PBEsol predicts that Hf5 Ni1 Ru4 [P4/mmm, No. 123] (remark: without LO-TO splitting) has a highest optical phonon frequency at Γ of 212 cm^-1.

PBEsol predicts that Mo1 Ta5 [P4/mmm, No. 123] (remark: without LO-TO splitting) has a highest optical phonon frequency at Γ of 212 cm^-1.

SevenNet-0 (machine-learned potential) predicts that Au3 Pd4 Sc1 [I4/mmm, No. 139] (remark: without LO-TO splitting) has a highest optical phonon frequency at Γ of 169 cm^-1.

MACE-MPA-0 (machine-learned potential) predicts that Sc2CrC2 [C2/m] (remark: without LO-TO splitting) has a highest optical phonon frequency at Γ of 677 cm^-1.

PBEsol gives Ba1 Pt2 Zn2 [I4/mmm, No. 139] (remark: without LO-TO splitting) a highest optical phonon frequency at Γ of 173 cm^-1.

PET-MAD-S 1.6+D3(BJ) (machine-learned potential) gives YInSe3 [R3m] (remark: without LO-TO splitting) a highest optical phonon frequency at Γ of 250 cm^-1.

PET-OMat-S (machine-learned potential) predicts that As1 Cs1 Zn1 [P-6m2, No. 187] (remark: without LO-TO splitting) has a highest optical phonon frequency at Γ of 211 cm^-1.

PET-MAD-S 1.6 (machine-learned potential) predicts that BaMg2AgZn [I4mm] (remark: without LO-TO splitting) has a highest optical phonon frequency at Γ of 218 cm^-1.